First-principles data

amorphous Si55N28C12H5 at 2.424 g/cm³ | r²SCAN with HSE06's shift (remark: a learned potential made the glass; this method failed a lab check: refractive index) | refractive index n at λ = 633 nm: 2.836
a-SiC:H (26 at.% Si, 45 at.% C and 29 at.% H, density 1.862 g/cm³) | r²SCAN with HSE06's shift (remark: a learned potential made the glass; this method failed a lab check: refractive index) | refractive index n at λ = 633 nm: 2.212
a-Sn26.3In5.3Zn3.9O64.5 | r²SCAN with HSE06's shift (remark: a learned potential made the glass) | refractive index n at λ = 633 nm: 2.096
a-Zn29.4In16.5O54.1 | r²SCAN with HSE06's shift (remark: a learned potential made the glass) | refractive index n at λ = 633 nm: 2.173
a-SiCN:H (46 at.% Si, 25 at.% C, 19 at.% N and 10 at.% H, density 2.580 g/cm³) | r²SCAN with HSE06's shift (remark: a learned potential made the glass; this method failed a lab check: refractive index) | refractive index n at λ = 633 nm: 2.531
amorphous In46Zn36Sn18 oxide | r²SCAN with HSE06's shift (remark: a learned potential made the glass) | refractive index n at λ = 633 nm: 2.128
a-Zn33.4W6.4In3O57.2 | r²SCAN with HSE06's shift (remark: a learned potential made the glass) | refractive index n at λ = 633 nm: 2.069
a-Si26.1B6.2Ti2.1O65.6 | r²SCAN with HSE06's shift (remark: a learned potential made the glass) | refractive index n at λ = 633 nm: 1.475
a-Sn22.1In7.5Ga6O64.4 | r²SCAN with HSE06's shift (remark: a learned potential made the glass) | refractive index n at λ = 633 nm: 2.076
amorphous Sn45Al35Zn20 oxide | r²SCAN with HSE06's shift (remark: a learned potential made the glass) | refractive index n at λ = 633 nm: 1.936
amorphous C38B34Si28 at 2.035 g/cm³ | r²SCAN with HSE06's shift (remark: a learned potential made the glass; this method failed a lab check: refractive index) | refractive index n at λ = 633 nm: 2.865
a-In24.8Ga15.2O60 | r²SCAN with HSE06's shift (remark: a learned potential made the glass) | refractive index n at λ = 633 nm: 2.069